When the band of the O-H stretch of hydrogen-bonded OH bonded to Si (one mode per cell) at the reacting site after the step O-HfBr3* + NH3 → O-HfBr2(NH2)* + HBr (earlier: HfBr4 binds at O-H and loses Br as HBr) on (101) surface of α-cristobalite SiO₂ with 4.9 Q³ silanols/nm² (1.6 nm² supercell) is calculated with rev-vdW-DF2 (remark: such values missed their lab check in r2SCAN+rVV10; the product may have lower forms), the vibrational frequency in the harmonic approximation is 2980 1/cm.

When the band of the Si-H stretch of SiH2 bonded to Cl and Ge (2 modes per cell) at the reacting site after the step SiH3Cl(g) → SiH2Cl* + H* (at the two atoms of one dimer (bare Si and bare Ge)) on clean Si(001)-2×1 (2.4 nm² cell) is calculated with PBEsol (remark: the product may have lower forms), the intensity-weighted band center in the harmonic approximation is 2161 1/cm.